Ta4N5 (I4/m), interstitial F, under 1 bar of F2, if no compound forms / PBEsol on rescaled r2SCAN geometries (remark: not checked against measurements) / log10 of the solubility in F atoms per host atom (100 °C): -12.8 / log10 of the solubility in F atoms per host atom (400 °C): -9.1 / log10 of the solubility in F atoms per host atom (800 °C): -7.3
AlCTi2 (No. 194), fluorine in an interstitial position (F_i), in equilibrium with HF and H2 at 1 bar each, compound phases excluded / PBEsol on rescaled r2SCAN geometries (remark: not checked against measurements; beyond the dilute limit, so only a formal value) / log10 of the solubility in F atoms per host atom (100 °C): -1.3
Os (No. 194), F bound to a monovacancy, exposed to HF and H2 at 1 bar each, equilibrium vacancy population, compound formation suppressed / r²SCAN (remark: not checked against measurements) / log10 of the solubility in F atoms per host atom (100 °C): -81.4 / log10 of the solubility in F atoms per host atom (400 °C): -47.0 / log10 of the solubility in F atoms per host atom (800 °C): -31.0
NV (No. 187), fluorine in an interstitial position (F_i), p(F2) = 1 bar, compound formation neglected / PBEsol on rescaled r2SCAN geometries (remark: not checked against measurements) / log10 of the solubility in F atoms per host atom (100 °C): -38.4 / log10 of the solubility in F atoms per host atom (400 °C): -23.7 / log10 of the solubility in F atoms per host atom (800 °C): -16.8
HfB2 (P6/mmm), interstitial F, under 1 bar of F2, if no compound forms / r2SCAN+rVV10 on rescaled r2SCAN geometries (remark: not checked against measurements) / log10 of the solubility in F atoms per host atom (100 °C): -46.1 / log10 of the solubility in F atoms per host atom (400 °C): -27.7 / log10 of the solubility in F atoms per host atom (800 °C): -19.2
AlNTi2 (No. 194), fluorine in an interstitial position (F_i), p(F2) = 1 bar, compound formation neglected / PBEsol on rescaled r2SCAN geometries (remark: not checked against measurements; beyond the dilute limit, so only a formal value) / log10 of the solubility in F atoms per host atom (100 °C): 27.8 / log10 of the solubility in F atoms per host atom (400 °C): 13.4 / log10 of the solubility in F atoms per host atom (800 °C): 6.8